Computed values

r2SCAN+D3(BJ) predicts that an ultrathin sheet of NbSe2I2 (C2/m) (1-layer) has a heat of formation of -0.7 eV/atom.

r2SCAN+D3(BJ) predicts that CsRbAuCl (11-20) (R3m) (d_slab = 9.6 Å) has an IP of 4.6 eV.

DFT-LDA gives CoCu8 (I4/mmm) an electronic density of states near the Fermi level (within about 0.2 eV) of 0.736 states/eV per atom, a DOS spin polarization near EF of -56.77 % and a maximum local spin moment of 1.064 μB.

GGA-PBEsol gives a neutral native In interstitial in BaInCrF6 (P3m1) (periodic cell with 54 atoms) a net spin magnetic moment per cell of 19 μB and a maximum local spin moment of 2.963 μB.

GGA-PBEsol gives a neutral N vacancy (next to 1 Ta and 5 Zr) in Zr3TaN2 (Cmcm) (24-atom cell) an electronic density of states near the Fermi level (within about 0.4 eV) of 0.533 states/eV per atom.

DFT-LDA gives HfTiGe (001) (I4/mmm) (d_slab = 14.7 Å) an electronic density of states near the Fermi level (within about 0.2 eV) of 0.943 states/eV per atom.

HSE06 hybrid DFT gives Ir2Si (311) (Fm-3m) (d_slab = 11.8 Å) a work function φ of 4.8 eV.

HSE06 hybrid DFT gives elpasolite Rb2NaCrF6 (110) (d_slab = 5.9 Å) a surface energy γ of 0.4 J/m2.

r2SCAN meta-GGA predicts that a Cd-on-In substitution (next to 4 As) in In6PAs3Sb2 (P-4m2) (site fraction 1/12) has an a of 4.382 Å, a c of 18.79 Å, an average bond length at the dopant site (4 nearest neighbors) of 2.655 Å and a relative change in mean atomic volume of -0.326 %.

r2SCAN meta-GGA predicts that a neutral Al vacancy (next to 3 As and 1 Sb) in Al6PAs4Sb (Pm) (24-atom cell) (remark: doubtful) has a net spin magnetic moment per cell of 0.185 μB and a maximum local spin moment of 0.081 μB.

rVV10 predicts that IrRh2Zn (100) (I-4m2) (d_slab = 5.7 Å) has a work function φ of 5.3 eV.

r2SCAN meta-GGA gives Ca2Pt3Cu (R-3m) a volume of 18 A^3/atom.

HISS predicts that W4Rh5Zn (110) (P4/mmm) (d_slab = 5.8 Å) (remark: doubtful: it includes the strain energy of another functional's geometry) has a surface energy γ of 3.3 J/m2.

r2SCAN+rVV10 gives Ti substituting for Sc in Ra2ScCuO4 (P4/mmm) (1 in 4) a net spin magnetic moment per cell of 1 μB and a maximum local spin moment of 0.106 μB.

DFT-LDA gives V2HfTa2C5 (R3m) an electronic density of states near the Fermi level (within about 0.4 eV) of 0.383 states/eV per atom.

HSE06 hybrid DFT gives the (001) surface of WP4 (C2/c) (8.1 Å film) an electronic density of states near the Fermi level (within about 0.2 eV) of 0.335 states/eV per atom.